First-principles data

According to r²SCAN, Mg$_2$NiRu$_3$Sn$_2$ (Pn$\bar{3}$m, cubic) has a maximum magnetic moment on an individual atom of 0.26 μ_B, a magnetic polarization J of 0.04 T, a magnitude of the spin polarisation of the Fermi-level density of states of 4 % and an E(lowest non-FM order) − E(FM) of 5 meV per magnetic atom.
At the r²SCAN level, ZnMn2Te4 (Fd-3m) shows a maximum magnetic moment on an individual atom of 4.13 μ_B, a magnetic polarization J of 0.49 T and a magnitude of the spin polarisation of the Fermi-level density of states of 99 %.
At the r²SCAN+rVV10 level, SrPbFe$_2$O$_6$ (Fm$\bar{3}$m, cubic) shows a maximum magnetic moment on an individual atom of 3.19 μ_B, a magnetic polarization J of 0.81 T, a magnitude of the spin polarisation of the Fermi-level density of states of 15 % and an E(lowest non-FM order) − E(FM) of 54 meV per magnetic atom.
At the PBE level, KIrO3 (Fd-3m) shows a maximum magnetic moment on an individual atom of 0.16 μ_B, a magnetic polarization J of 0.06 T, a magnitude of the spin polarisation of the Fermi-level density of states of 18 % and an E(lowest non-FM order) − E(FM) of 10 meV per magnetic atom.
At the r²SCAN+U+rVV10 level, TiTeCl$_2$ (C2/m, monoclinic) shows a maximum magnetic moment on an individual atom of 0.85 μ_B, a magnetic polarization J of 0.00 T and an E(lowest non-FM order) − E(FM) of -5 meV per magnetic atom.
According to r²SCAN, CrS (C2/c) has a maximum magnetic moment on an individual atom of 3.31 μ_B, a magnetic polarization J of 0.00 T and an E(lowest non-FM order) − E(FM) of -109 meV per magnetic atom. Experimentally, it has an ordered moment of 3.4 μB (for Cr, 77 K).
According to r²SCAN+U+rVV10, marokite (CaMn$_2$O$_4$) has a maximum magnetic moment on an individual atom of 3.29 μ_B, a magnetic polarization J of 0.00 T and an E(lowest non-FM order) − E(FM) of -35 meV per magnetic atom. In the lab, CaMn2O4 (Pbcm) shows an ordered moment of 3.6 μB (orthorhombic, for Mn, 4.2 K).
According to r²SCAN+U, RbCo$_2$F$_6$ (P4$_2$/mmc, tetragonal) has a maximum magnetic moment on an individual atom of 3.11 μ_B, a magnetic polarization J of 0.09 T and an E(lowest non-FM order) − E(FM) of -103.8 meV per magnetic atom.